{"formula": "monoclinic MgTi₂N₃", "sg": "C2/m", "xc": "GGA-PBEsol", "calculated density [g cm⁻³]": 4.75, "E_hull (compound itself excluded from the hull) [meV atom⁻¹]": 0, "total DOS at the Fermi energy [per eV per atom]": 0.28}